First-principles data

1. Zr/Al(110) (single adatom): r2SCAN+rVV10 d_min(adatom–Al) at the saddle point of the lowest-energy hopping path 2.71 Å, height above the topmost atom of the clean surface at the saddle point of the lowest-barrier hop 1.07 Å, Bader charge in the transition state (TS) of the easiest hop 0.66 e, absolute Hirshfeld spin moment of the adatom at the saddle point of the easiest hop 0.00 μ_B